When a sheet of Zr2Sn2Se5S3 is calculated with GGA-PBEsol, the mixing enthalpy ΔH$_{mix}$ with respect to ZrSnS$_{4}$ and ZrSnSe$_{4}$ in the same 2D structure is -2.972 meV per atom.